Simulation summary

F adsorbed on free-standing single-layer SnO / rev-vdW-DF2 (remark: one charge is never the lowest in HSE06 (negative U); such values missed their lab check) / (+1/0) charge transition level above the VBM 1.20 eV / (+1/0) charge transition level below the CBM 1.84 eV / ε(+1/0) vs. vacuum -4.38 eV / (0/-1) charge transition level above the VBM 0.69 eV / (0/-1) charge transition level below the CBM 2.36 eV / ε(0/-1) vs. vacuum -4.90 eV
2H-WSe2 (P63/mmc), Na on W's site / DD-RSH-CAM / (0/-1) charge transition level above the VBM 0.50 eV / (0/-1) charge transition level below the CBM 1.01 eV / (-1/-2) charge transition level above the VBM 0.92 eV / (-1/-2) charge transition level below the CBM 0.59 eV
rhombohedral MoS₂, substitutional Re impurity at the Mo site (ReMo) / HSE06 (remark: spin-orbit coupling matters here, and is left out; less sure for a partly filled d or f shell; a less sure level) / (+1/0) charge transition level above the VBM 0.99 eV / (+1/0) charge transition level below the CBM 0.35 eV
corundum-type Ga₂O₃, substitutional Mg impurity at the Ga site (MgGa) / HSE06 (remark: the host's gap may be too narrow; not checked against measurements) / (+1/-1) charge transition level above the VBM 0.85 eV / (+1/-1) charge transition level below the CBM 3.79 eV